Simulation summary

Task: estimate the DFT-r2SCAN result for intermetallic Hf$_2$MoIr [Fm$\bar{3}$m].
Answer: bulk elastic modulus 201 GPa